Calculated properties

We ran DD-PBE0 on HSE06 geometries on In on Ga's site next to a vacancy of N in wurtzite GaN (P63mc) (charge +2, spin 1/2, about Cs symmetry, nucleus: Ga with 4 N at 1.92 to 1.95 Å, 3.22 Å from the atom with the most spin) (remark: rough, as it's sensitive to the k-mesh; the isotropic part lacks core polarization) and found that its isotropic hf interaction constant a of ⁶⁹Ga is 23.4 MHz and its dipolar hyperfine coupling T(⁶⁹Ga) (A∥ = A_iso + 2T) is 0.93 MHz.